Relaxed structures from a DFT study of the aqueous equilibrium [CrO2(OH)2] + C4H6O6 ⇌ [CrO2(C4H5O6)(OH)] + H2O; ligand, in any protonation state: L-tartrate

They can include metastable forms and fragments. Learned potentials proposed many of the starting structures.

A dissolved species (4 C, 1 Cr, 6 H and 9 O atoms, singlet), relaxed in B3LYP-D4 in a continuum of water:
20
pbc="F F F"
Cr 1.142 1.573 1.755
O -1.383 1.899 0.177
C -1.526 0.711 -0.013
O -2.634 0.144 -0.463
C -0.431 -0.313 0.295
O 0.784 0.333 0.581
C -0.198 -1.287 -0.87
O 0.148 -0.576 -2.04
C 0.918 -2.271 -0.487
O 0.851 -2.996 0.483
O 1.964 -2.277 -1.298
H -0.768 -0.889 1.176
H -1.113 -1.882 -1.009
O 1.198 3.165 1.036
O 2.577 1.291 2.318
O 0.075 1.506 2.898
H -0.401 -0.878 -2.78
H -3.322 0.82 -0.617
H 0.311 3.54 0.865
H 1.809 -1.613 -2.007

A dissolved species (4 C, 1 Cr, 6 H and 9 O atoms, singlet), relaxed in B3LYP-D4 in a continuum of water:
20
pbc="F F F"
Cr 1.445 1.93 -0.067
O 0.269 -2.49 1.694
C 0.283 -1.287 1.54
O 0.347 -0.401 2.521
C 0.25 -0.657 0.144
O 0.194 0.749 0.199
C -0.964 -1.157 -0.649
O -2.191 -0.783 -0.066
C -0.859 -0.707 -2.116
O 0.16 -0.812 -2.765
O -1.974 -0.224 -2.645
H 1.168 -0.995 -0.365
H -0.928 -2.258 -0.669
O 2.139 2.42 1.456
O 0.811 3.152 -0.814
O 2.583 1.273 -0.917
H 0.387 -0.86 3.383
H -2.152 0.146 0.22
H -2.685 -0.228 -1.971
H 1.717 3.189 1.888

A dissolved species (4 C, 1 Cr, 6 H and 9 O atoms, singlet), relaxed in B3LYP-D4 in a continuum of water:
20
pbc="F F F"
Cr 1.472 1.603 0.495
O -2.959 0.548 0.029
C -1.97 0.798 0.685
O -1.819 1.879 1.433
C -0.786 -0.173 0.79
O 0.399 0.442 1.24
C -0.565 -0.935 -0.52
O -0.125 -0.018 -1.487
C 0.394 -2.109 -0.283
O 0.223 -2.918 0.607
O 1.384 -2.166 -1.162
H -1.079 -0.901 1.566
H -1.529 -1.395 -0.799
O 2.617 0.799 -0.546
O 2.291 2.294 1.639
O 0.646 2.663 -0.308
H -0.129 -0.426 -2.366
H -2.614 2.444 1.365
H 2.211 0.522 -1.392
H 1.939 -2.951 -0.987

A dissolved species with 12 outer waters (4 C, 1 Cr, 30 H and 21 O atoms, singlet), relaxed in B3LYP-D4 in a continuum of water:
56
pbc="F F F"
Cr 1.961 1.025 2.434
O -0.775 1.008 1.689
C -0.98 -0.193 1.594
O -2.124 -0.747 1.302
C 0.155 -1.183 1.852
O 1.397 -0.53 1.859
C 0.205 -2.288 0.784
O 0.338 -1.753 -0.508
C 1.386 -3.221 1.075
O 1.541 -3.782 2.145
O 2.223 -3.375 0.067
H -0.035 -1.646 2.837
H -0.709 -2.896 0.878
O 1.871 2.237 1.202
O 3.488 0.805 2.738
O 1.228 1.491 3.738
H -0.455 -2.008 -1.078
H -2.86 -0.058 1.138
H 1.156 2.992 1.232
H 1.891 -2.819 -0.678
O -5.198 0.239 -1.642
H -5.653 -0.609 -1.525
H -4.862 0.473 -0.747
O 4.769 -5.045 0.165
H 4.044 -4.482 -0.152
H 4.553 -5.157 1.119
O -4.009 0.973 0.762
H -4.591 1.187 1.508
H -3.514 1.804 0.556
O -2.089 2.902 0.265
H -1.808 2.64 -0.65
H -1.66 2.22 0.83
O 0.2 4.152 1.222
H -0.652 3.871 0.807
H 0.545 4.865 0.66
O -2.769 -0.125 -2.949
H -2.211 0.641 -2.668
H -3.643 0.012 -2.516
O 1.149 0.812 -1.246
H 0.896 -0.076 -0.912
H 1.422 1.308 -0.452
O 3.855 -5.229 2.807
H 4.359 -4.678 3.425
H 3.044 -4.709 2.61
O -1.171 1.957 -2.12
H -0.309 1.56 -1.832
H -0.948 2.618 -2.816
O -1.738 -2.38 -1.943
H -2.121 -1.545 -2.339
H -1.515 -2.947 -2.696
O 4.154 2.857 -0.328
H 4.093 2.258 -1.087
H 3.366 2.64 0.212
O -0.648 3.848 -4.079
H -0.119 3.495 -4.812
H -0.121 4.588 -3.737

A dissolved species with 12 outer waters (4 C, 1 Cr, 30 H and 21 O atoms, singlet), relaxed in B3LYP-D4 in a continuum of water:
56
pbc="F F F"
Cr 0.671 0.192 2.891
O -1.575 0.12 1.181
C -1.434 -1.004 0.732
O -2.333 -1.652 0.038
C -0.14 -1.777 0.995
O 0.83 -0.909 1.534
C 0.414 -2.411 -0.288
O 0.503 -1.437 -1.285
C 1.751 -3.099 0.036
O 1.777 -4.071 0.775
O 2.854 -2.625 -0.496
H -0.371 -2.575 1.723
H -0.277 -3.221 -0.576
O 0.351 1.832 2.464
O 2.084 0.193 3.577
O -0.409 -0.365 3.89
H 0.461 -1.859 -2.189
H -3.147 -1.04 -0.13
H -0.621 2.173 2.361
H 2.786 -1.799 -1.076
O 3.282 -0.555 -2.049
H 2.643 0.187 -1.953
H 4.168 -0.206 -1.787
O 1.162 1.182 -1.563
H 1.473 1.699 -0.78
H 0.836 0.316 -1.232
O 2.957 -1.84 -4.429
H 3.148 -1.311 -3.614
H 3.013 -1.209 -5.162
O -3.973 1.486 3.367
H -3.731 0.533 3.482
H -4.176 1.805 4.259
O 5.787 0.311 -1.339
H 5.92 0.292 -0.377
H 5.965 1.231 -1.589
O -1.17 2.415 -2.321
H -1.467 1.955 -3.121
H -0.325 1.964 -2.067
O -3.191 -1.134 3.593
H -2.228 -1.003 3.678
H -3.459 -1.548 4.428
O 0.453 -2.587 -3.673
H 1.329 -2.322 -4.057
H -0.214 -2.205 -4.263
O -3.166 2.421 -0.412
H -2.731 2.588 0.45
H -2.432 2.406 -1.073
O -1.989 2.82 2.178
H -1.997 3.73 2.511
H -2.71 2.337 2.677
O 2.106 2.72 0.502
H 1.498 2.52 1.246
H 1.961 3.658 0.305
O -4.294 -0.039 -0.361
H -3.892 0.875 -0.395
H -4.733 -0.164 -1.217
